Computed values

formula; system; functional; remark; result
SiO2/Si(110) interface with a nearby oxygen vacancy; distance to interface 2 = 2.6 Å, in a-SiO2, Si coordination number 2; r2SCAN; "one site in one model; a metastable level in HSE06; the carrier is trapped on other atoms nearby; its rebonding leaves an atom further out short of a bond; the same calculation in HSE06 missed its lab check"; transition level above valence band of Si (+2/+1) 0.00 eV
near-interface V_Si in the HfO2/SiO2/Si(001) gate stack; 4-fold Si-coordinated site in Si, 1.7 Å away from interface 1, where the upper Si(001) face meets SiO2; r2SCAN; "one site in one model; one charge is only metastable; includes a wider rearrangement of the stack; not converged with the cell's size; the same calculation in HSE06 missed its lab check"; transition level above valence band of Si (-1/-2) 0.93 eV